Crystal	Space group	Method	Result
CsPCl<sub>4</sub>	C2/m, no. 12	r²SCAN+rVV10	d<sub>NN</sub>(P–Cl) 2.06 Å; d<sub>NN</sub>(Cs–Cl) 3.33 Å
Ca<sub>2</sub>Zn<sub>4</sub>Ge<sub>3</sub>Si	P-4m2, no. 115	DFT-r2SCAN	lightness (L*) 75; CIE 1976 a* coordinate 0.00; b* (CIELAB color) -7; C* 7